{"compound": "Sr3Ga4O9", "space_group": "P-1", "system": "(001) surface, ending in GaO over O, from the bulk band edges", "method": "DFT (r2SCAN)", "IP [eV]": 6.27}
{"compound": "Mo2 S3 Se1 (0001) surface", "space_group": "P6̄m2", "system": "Se-terminated, with Mo beneath, from the bulk band edges", "method": "hybrid DFT (HSE06)", "EA [eV]": 4.35}
{"compound": "NiₓMn₁₋ₓWO₄ (x = 0.75)", "space_group": "P2/c", "system": "random alloy", "method": "hybrid DFT (HSE06)", "calculated band gap [eV]": 3.02}
{"compound": "Be1 Cd3 Te4", "space_group": "P4̄3m", "system": "I dopant on a Te site (I_Te)", "method": "hybrid DFT (HSE06)", "remark": "further charges may be stable", "trap level Et − Ev (+/-) [eV]": 2.06, "trap depth Ec − Et (+/-) [eV]": 0.04}
{"compound": "Cu2 Te3", "space_group": "R3̄m", "method": "r2SCAN+rVV10", "energy cost of exfoliation per unit area (ΔE_exf) [meV Å⁻²]": 33.4, "exfoliation energy [meV/atom]": 89, "monolayer density of states at the Fermi level [per eV per atom]": 0.42, "Φ_monolayer [eV]": 5.17, "monolayer thickness excluding van der Waals radii [Å]": 6.12}
{"compound": "Ru3 W1 (110) surface", "space_group": "Pm3̄m", "system": "terminated by half a layer of Ru, with WRu beneath", "method": "DFT (r2SCAN)", "direction-averaged surface stress (tensile positive) [N/m]": 1.8}
{"compound": "Ba1 F7 Ta1", "space_group": "Pa3̄", "system": "interstitial H atom (Hᵢ), in the growth that favours it most", "method": "r2SCAN with HSE06 band edges", "energy of defect formation with the Fermi level at the gap centre [eV]": 0.28}
{"compound": "Pb2ZrTiO6", "space_group": "R3m", "system": "interstitial W", "method": "hybrid DFT (HSE06)", "remark": "further charges may be stable", "trap level Et − Ev (6+/4+) [eV]": 2.19, "trap depth Ec − Et (6+/4+) [eV]": 1.71, "trap level Et − Ev (4+/3+) [eV]": 2.32, "trap depth Ec − Et (4+/3+) [eV]": 1.58, "trap level Et − Ev (3+/2+) [eV]": 2.57, "trap depth Ec − Et (3+/2+) [eV]": 1.33}
{"compound": "monoclinic zirconia", "space_group": "P2₁/c", "system": "Ce dopant on a Zr site (Ce_Zr)", "method": "r2SCAN with HSE06 band edges", "remark": "further charges may be stable", "no. of unpaired e⁻ (charge +2)": 0.00, "no. of unpaired e⁻ (charge 0)": 0.00, "no. of unpaired e⁻ (charge -1)": 1}
{"compound": "Al7 Ga1 O12", "space_group": "R3̄", "system": "neutral Ga monovacancy (V_Ga), Ga-rich", "method": "DFT (r2SCAN)", "defect formation energy [eV]": 9.82}
{"compound": "calcite-type scandium borate", "system": "substitutional Eu impurity at the Sc site", "method": "r2SCAN with HSE06 band edges", "FWHM at 300 K of the luminescence from hole capture by a centre of charge -1 [eV]": 0.61}
{"compound": "Ag2 S4 Si1 Zn1", "space_group": "Pc", "system": "Sr dopant on an Ag site (Sr_Ag), site 2a at 0 0.15 0, in the growth that favours it most", "method": "r2SCAN with HSE06 band edges", "energy of defect formation with the Fermi level at the gap centre [eV]": 1.23}
{"compound": "O4 Se4 Ti1 Y4 (001) surface", "space_group": "C2/m", "system": "O-terminated, with 2 Y beneath, from the bulk band edges", "method": "hybrid DFT (HSE06)", "EA [eV]": 3.95}
{"compound": "Ba2SiP2", "space_group": "P21/c", "system": "(011) surface, ending in Ba over BaP, from the bulk band edges", "method": "hybrid DFT (HSE06)", "IP [eV]": 2.20}
{"compound": "V5S8", "space_group": "C2/m", "system": "(100) surface, ending in S over S and 3 V, from the bulk band edges", "method": "DFT (r2SCAN)", "EA [eV]": 4.77}
{"compound": "thorium nitride bromide (ThNBr)", "space_group": "P4/nmm", "system": "Mn dopant on a Th site (Mn_Th)", "method": "r2SCAN+rVV10 with HSE06 band edges", "remark": "further charges may be stable", "FWHM at 300 K of the luminescence from hole capture by a centre of charge -2 [eV]": 0.57}